Calculated properties

Q: What does transition-state theory on r²SCAN+rVV10 give for the reaction O-H* + MoOF4 → O-MoF4(OH)* on amorphous SiO2 with 4.1 OH per nm² (1.45 nm² cell, gas at 10 Pa) (remark: this method missed its lab check on sticking probabilities; one patch of a glass that a learned potential made; the slab has a lower form; with estimated vibrations)?
A: The log10 of the prefactor of the reaction from the adsorbed state in s⁻¹ (250 °C) is 12.5 and the log10 of the rate constant of the reaction from the adsorbed state in s⁻¹ (250 °C) is 6.5.

Task: estimate the transition-state theory on r²SCAN+rVV10 result for the reaction SiH2I2 → SiH2I* + I* on non-crystalline Si₃N₄ with 4.3 surface NH₂ and 4.3 surface NH per square nanometer (surface cell area 1.16 nm², p = 10 Pa) (remark: this method missed its lab check on sticking probabilities; its edge-sharing tetrahedra may be unusually reactive; one patch of a glass that a learned potential made; the adsorbed molecule has a nearly broken bond; the slab has a lower form; with estimated vibrations).
Answer: log10 of the prefactor of the reaction from the adsorbed state in s⁻¹ (250 °C) 11.7 and log10 of the rate constant of the reaction from the adsorbed state in s⁻¹ (250 °C) 2.8

Q: What does transition-state theory on r²SCAN+rVV10 give for the reaction O-[C4H12NSi]* + Hf(MeCp)2Me(OMe) → O-Hf(MeCp)2(OMe)* + [C4H12NSi]Me (Hf(MeCp)2Me(OMe) = methoxo(methyl)bis(methylcyclopentadienyl)hafnium) at a full inhibitor layer of bis(dimethylamino)dimethylsilane (bound by SiMe2(NMe2)2 + H* → SiC4H12N* + C2H7N; 1.7 per nm²), less one molecule per cell, on amorphous HfO2 with 6.7 OH per nm² (1.19 nm² cell, gas at 10 Pa) (remark: not checked against measurements; an unconfirmed saddle; one patch of a glass that a learned potential made; other bonds change too; with estimated vibrations)?
A: The log10 of the prefactor of the reaction from the adsorbed state in s⁻¹ (250 °C) is 9.8 and the log10 of the rate constant of the reaction from the adsorbed state in s⁻¹ (250 °C) is -18.7.

Task: estimate the transition-state theory on r²SCAN+rVV10 result for the reaction HfCl4 → HfCl3* + Cl* at a full inhibitor layer of ethanol (bound by EtOH → C2H5O* + ½ H2; 5.7 per nm²) on bare ruthenium(0001) (surface cell area 1.57 nm², p = 10 Pa) (remark: not checked against measurements; a higher saddle may lie on the way; from a constrained structure, not a true saddle; the inhibitors move aside, over an unknown barrier; the top may be a constrained point on the way into the layer; with estimated vibrations).
Answer: log10 of the prefactor of the reaction from the adsorbed state in s⁻¹ (250 °C) 12.1 and log10 of the rate constant of the reaction from the adsorbed state in s⁻¹ (250 °C) 8.2

Task: estimate the transition-state theory on r²SCAN+rVV10 result for the reaction [C2H3O2]* + HfCl4 → Cl* + [C2H3O2]HfCl3* at a full inhibitor layer of acetic acid (bound by AcOH → C2H3O2* + ½ H2; 7.4 per nm²) on bare tungsten(110) (surface cell area 1.48 nm², p = 10 Pa) (remark: not checked against measurements; an unconfirmed saddle; with estimated vibrations).
Answer: log10 of the prefactor of the reaction from the adsorbed state in s⁻¹ (250 °C) 13.1 and log10 of the rate constant of the reaction from the adsorbed state in s⁻¹ (250 °C) -14.8

Q: What does transition-state theory on r²SCAN+rVV10 give for the reaction [C5H7O2]* + Ru(tmm)(CO)3 → [C5H7O2]Ru(tmm)(CO)2* + CO (Ru(tmm)(CO)3 = tricarbonyl(trimethylenemethane)ruthenium) at a full inhibitor layer of acetylacetone (enol) (bound by Hacac → C5H7O2* + ½ H2; 3.3 per nm²), less one molecule per cell, on bare molybdenum(110) (surface cell area 1.54 nm², p = 10 Pa) (remark: not checked against measurements; from a constrained structure, not a true saddle; the constraint may raise the top; with estimated vibrations)?
A: The log10 of the prefactor of the reaction from the adsorbed state in s⁻¹ (250 °C) is 13.1 and the log10 of the rate constant of the reaction from the adsorbed state in s⁻¹ (250 °C) is 1.5.

Task: estimate the transition-state theory on r²SCAN+rVV10 result for the reaction Hf(NEtMe)4 → Hf(NEtMe)3* + NEtMe* (Hf(NEtMe)4 = tetrakis(ethylmethylamido)hafnium) at a full inhibitor layer of acetic acid (bound by AcOH → C2H3O2* + ½ H2; 6.7 per nm²), less one molecule per cell, on bare copper(111) (surface cell area 1.48 nm², p = 10 Pa) (remark: not checked against measurements; the inhibitors move aside, over an unknown barrier; with estimated vibrations).
Answer: log10 of the prefactor of the reaction from the adsorbed state in s⁻¹ (250 °C) 10.9 and log10 of the rate constant of the reaction from the adsorbed state in s⁻¹ (250 °C) -1.3

Task: estimate the transition-state theory on r²SCAN+rVV10 result for the reaction [C2H6N]* + RuCp2 → C5H5* + [C2H6N]Ru(C5H5) (RuCp2 = bis(cyclopentadienyl)ruthenium) at a full inhibitor layer of bis(dimethylamino)dimethylsilane (bound by SiMe2(NMe2)2 → SiC4H12N* + C2H6N*; 1.1 per nm²) on bare TiN(100) (1.78 nm² cell, gas at 10 Pa) (remark: not checked against measurements; a structure isn't fully relaxed; an upper limit; from a constrained structure, not a true saddle; its electronic state is in doubt; with estimated vibrations).
Answer: log10 of the prefactor of the reaction from the adsorbed state in s⁻¹ (250 °C) 12.8 and log10 of the rate constant of the reaction from the adsorbed state in s⁻¹ (250 °C) -20.7

Q: What does transition-state theory on r²SCAN+rVV10 give for the reaction O-[C3H9Si]* + MoF6 → O-MoF5* + [C3H9Si]F at a full inhibitor layer of (dimethylamino)trimethylsilane (bound by SiMe3(NMe2) + H* → SiC3H9* + C2H7N; 2.7 per nm²), less one molecule per cell, on amorphous Al₂O₃ with 7.2 OH/nm² (surface cell area 1.11 nm², p = 10 Pa) (remark: not checked against measurements; an unconfirmed saddle; one patch of a glass that a learned potential made; the slab has a lower form; with estimated vibrations)?
A: The log10 of the prefactor of the reaction from the adsorbed state in s⁻¹ (400 °C) is 13.2 and the log10 of the rate constant of the reaction from the adsorbed state in s⁻¹ (400 °C) is 4.8.